DFT results

DFT (r2SCAN) predicts that Ge (No. 227) (tensile loading in the [211] direction, uniaxial stress state) has a d(Ge–Ge) (most elongated Ge–Ge bond, tensile strain ε = 0%) of 2.460 Å, a d(Ge–Ge) (most elongated Ge–Ge bond, tensile strain ε = 1%) of 2.473 Å, a d(Ge–Ge) (most elongated Ge–Ge bond, tensile strain ε = 2.5%) of 2.493 Å, a d(Ge–Ge) (most elongated Ge–Ge bond, tensile strain ε = 5%) of 2.528 Å, a d(Ge–Ge) (most elongated Ge–Ge bond, tensile strain ε = 7.5%) of 2.568 Å and a d(Ge–Ge) (most elongated Ge–Ge bond, tensile strain ε = 10%) of 2.611 Å.